At the DFT (r2SCAN) level, a Ga atom (bonded to 4 O; 3.61 Å from the defect) at interstitial H (charge -1; as a hydroxyl; nearest metals Zn at 2.4 Å, Zn at 2.6 Å, In at 2.8 Å, Zn at 3.2 Å and In at 3.3 Å) in amorphous InGaZnO₄ with a low mass density of 5.53 g cm⁻³ (remark: such values missed their lab check; a learned potential made the glass; metals trap two of the electrons, and in HSE06 such forms are almost never as stable as charge +1) shows a quadrupole coupling C_Q of ⁷¹Ga of -24.1 MHz and a field-gradient asymmetry η of 0.37.